| compound | space group | system | method | density of states within about 0.4 eV of the Fermi energy [states/eV per atom] |
|---|---|---|---|---|
| hexagonal Al3 B1 Ru6 Y2 | P-6m2 | - | PBEsol | 1.050 |
| triclinic C20H20F6O4PS12 | P-1 | +1.5% uniaxial strain along [010] | rVV10 | 0.068 |
| tetragonal Mo1 Nb1 Ta1 W1 | P4/nmm | - | HSE06 | 0.629 |
| La2BiTe | Fddd | - | HSEsol | 0.409 |